Simulation summary

* bare Mo(110) versus amorphous SiO2 with 4.1 OH per nm², initial uptake of MoCl5 after the inhibitor hexafluoroacetylacetone (enol) (100 Pa; a full layer wherever it stays), precursor at 10 Pa: transition-state theory on r2SCAN+rVV10 (no better than guessing on published processes) (remark: this method missed its lab check on sticking probabilities; first steps on ideal surfaces, not a film's selectivity; one patch of a glass that a learned potential made; the limits are for a further step that takes 1 s or no time; the slab has a lower form; this approach missed its lab check on selectivity; uptake on Mo(110) is rough; uptake on SiO2 may be too low) lower estimate of log10 of the relative uptake rate, Mo(110) vs. SiO<sub>2</sub>, at T = 400 °C -7.3, lower estimate of log10 of the relative uptake rate, Mo(110) vs. SiO<sub>2</sub>, at T = 550 °C -8.5, orders of magnitude by which uptake on Mo(110) is faster than on SiO<sub>2</sub> at 400 °C, upper limit -4.8, orders of magnitude by which uptake on Mo(110) is faster than on SiO<sub>2</sub> at 550 °C, upper limit -4.0